| crystal | space group | system | theory | ionization potential [eV] |
|---|---|---|---|---|
| Ge2SiN4 | P21/m | (010) facet, 6.0 Å slab | HSE06@PBE | 7.04 |
| tin fluoride SnF4 | I4/mmm | ultrathin sheet, 3-layer | rev-vdW-DF2 | 10.89 |
| TiSiO4 | Pmn21 | (010) facet, 9.0 Å slab | GGA-PBE | 7.57 |
| Cu2GeTe3 | Imm2 | (100) surface, 4.3 Å film | r²SCAN | 4.67 |